First-principles data

RuAl(110) (clean surface), surface Ru atom (bonded to H, 6 Al and 4 Ru, and to C and Ru of the adsorbate; 0.1 Å above the adsorbate-free surface's top heavy atom) beside intact adsorbed Ru(EtCp)2, coverage 1.00 per nm² | RPBE ΔSCF on r²SCAN+rVV10 geometries (remark: its lab check passed, but had no case like this; partly dissociated, with a bond stretched by over 18%; at best metastable, as a reacted form is lower) | core-level Ru 3d5/2 binding-energy shift (relative to the substrate's own line): 0.28 eV